Simulation summary

CdZnC4N4S4 [I-4], +2.4% uniaxial strain along [001] by HSE06@PBE → calculated minimum direct energy gap 4.992 eV
Ga<sub>4</sub>Se<sub>3</sub>S [R3m], (0001) plane strained biaxially by -0.8% by r2SCAN meta-GGA → calculated minimum direct energy gap 1.572 eV
Sc<sub>4</sub>Ga<sub>3</sub>BN<sub>8</sub> [Pm], under an applied pressure of 3 GPa by DFT (PBE) → calculated minimum direct energy gap 2.360 eV
HgZn<sub>3</sub>Se<sub>2</sub>Te<sub>2</sub> [Pmm2], (001) plane strained biaxially by -1% by optB88-vdW → calculated minimum direct energy gap 0.348 eV
W<sub>4</sub>Se<sub>5</sub>Te<sub>3</sub> [P3m1], -0.5% [1-100] uniaxial strain by DFT-LDA → calculated minimum direct energy gap 1.008 eV
HfSeTe, 2D sheet, ε<sub>biax</sub> = +1.2% in plane by HSE03 → calculated minimum direct energy gap 1.218 eV
HfTiS<sub>4</sub> [P2/m], under +2.25% shear between [010] and [001] by HSE06 hybrid DFT → calculated minimum direct energy gap 1.022 eV
HfPtS<sub>2</sub>Se<sub>2</sub> [P2/m] by HSE06 hybrid DFT → calculated minimum direct energy gap 1.523 eV